Calculated properties

| compound | case | theory | remark | stable charge across the gap of Si0.75Ge0.25 [e] |
|---|---|---|---|---|
| a Si dangling bond (backed by three O) with Al in place of the Si near the interface of SiO2 on Si0.75Ge0.25(110) strained to Si | 4.3 Å into the amorphous SiO2 from interface 2 | HISS | one site in one model; shallow levels aren't counted | 0.00 |
| In on Si's site near the interface of pseudomorphic Si0.75Ge0.25 on Si(001) | 3.4 Å deep in Si0.75Ge0.25, measured from interface 1 | r2SCAN | one site in one model; shallow levels aren't counted | -1 |
| interstitial germanium near the interface of a HfO2/SiO2 stack on Si0.75Ge0.25(001) strained to the Si lattice | 1.4 Å into the amorphous SiO2 from interface 4, the lower (001) face of Si0.75Ge0.25 against SiO2, bonded to 3 O at charge +2, bonded to 1 H + 1 O + 2 Si at charge 0 | TASK | one site in one model; shallow levels aren't counted; the defect moves or rebonds away from this site | 0.00 |